DFT results

B3LYP-D4/C-PCM predicts that the fourth transition state in the aqueous cleavage of the Ti-O bond of Ti(OH)3-OSi(OH)3 (a cluster model of a silicate of Ti) by H3PO4 (3 further explicit waters, etchant at 1 mol/L, a path on which the metal first binds the new group; at this point: Ti-O breaks) has a Ti–O_LG distance (LG: leaving group) of 2.720 angstrom and a magnitude of the unstable-mode frequency of 62 cm⁻¹.